Calculated properties

At the rVV10 level, TeSe2 (space group C2/m) shows a lowest optical phonon frequency at Γ (imaginary shown as negative) of -73.95 cm^-1. According to vdW-DF2, MgLaPt2Zn2 (space group P-3m1) has an E_f of -0.9 eV atom⁻¹. At the PBEsol level, Ni2CuAl (space group P4/mmm) (remark: doubtful) shows a mean Fermi speed of 4.351 10⁵ m/s. According to PBEsol, MgSc3Cu2 (space group P4/mmm) has an electronic DOS in a window of about ±0.2 eV centered on the Fermi energy of 0.739 states/eV per atom, an isotropic shear modulus μ (Hill approximation) of 40.80 GPa, a Hill Young's modulus EH of 102.8 GPa, an elastic stiffness coefficient c11 of 122.2 GPa, an elastic stiffness coefficient c12 of 48.53 GPa and an elastic stiffness coefficient c13 of 52.88 GPa. At the PBEsol+D3 level, rock-salt indium nitride (space group Fm-3m) (+3% strain applied along the [110] axis) shows an electronic DOS in a window of about ±0.2 eV centered on the Fermi energy of 0.020 states/eV per atom, an elastic strain energy of 8.975 meV per atom and a σ (uniaxial, tension positive) of 7.742 GPa. According to PET-OMat-S (machine-learned potential), SrMgPtSi2 (space group F222) has an average volume per atom of 20 Å³/atom. According to LDA, MoRh3Zn2 (space group P4/mmm) has an electronic DOS in a window of about ±0.2 eV centered on the Fermi energy of 0.627 states/eV per atom. At the PBEsol level, CaSrSTe (space group R3m) shows a CBM effective mass of 0.37 m_e. According to SevenNet-0 (machine-learned potential), Zr2TaMo3 (space group P2/m) has an E_f of 0.0 eV atom⁻¹. According to WC, ScFe (space group Pm-3m) has a calculated electronic band gap of 0.0 eV. According to SevenNet-l3i5 (machine-learned potential), MoPtAl2 (space group P4/mmm) has a lowest optical phonon frequency at Γ (imaginary shown as negative) of 93.40 cm^-1. According to PBEsol, cubic perovskite BaMoO3 (+0.5% strain applied along the [001] axis) has a lowest optical phonon frequency at Γ (imaginary shown as negative) of 137.9 cm^-1. At the PET-MAD-S 1.6 (machine-learned potential) level, Ca2AuN (space group R-3m) (remark: without LO-TO splitting) shows a highest optical phonon frequency at Γ of 406 cm^-1. At the HSE06 level, Sc3AlN4 (space group Pmmn) shows a calculated electronic band gap of 1.2 eV. At the r²SCAN level, Pd3B2 (space group R-3c) shows an electronic DOS in a window of about ±0.2 eV centered on the Fermi energy of 0.156 states/eV per atom. According to GW (G0W0 from r2SCAN), Ag2AuTlTiS4 (space group P-42m) has a calculated electronic band gap of 2.3 eV. According to PBEsol, ZrTi2AgIn2 (space group I4/mmm) has an E_f of -0.2 eV atom⁻¹. According to HSE06, Fe5Ni (space group P4/mmm) (remark: not the ground state) has a calculated electronic band gap of 0.0 eV. According to r²SCAN, MoCoSi (space group P-62m) has an average volume per atom of 12 Å³/atom. At the optB88-vdW level, Hf3TiN4 (space group I4/mmm) (remark: doubtful: it includes the strain energy of another functional's geometry) shows an E_f of -2.1 eV atom⁻¹. At the PBEsol level, BSi2Sb (space group I-42d) shows an E_f of 0.1 eV atom⁻¹. At the r²SCAN level, stannite copper manganese tin sulfide (+1.5% (110) biaxial strain, out-of-plane dimension fixed) shows a lowest optical phonon frequency at Γ (imaginary shown as negative) of 73.33 cm^-1. At the PET-OMat-S (machine-learned potential) level, Ta2W (space group P4/nmm) (remark: without LO-TO splitting) shows a highest optical phonon frequency at Γ of 186 cm^-1. At the PBEsol0 level, InAlPSb (space group R3m) (+2.4% uniaxial strain along [1-100]) shows a calculated electronic band gap of 0.6 eV.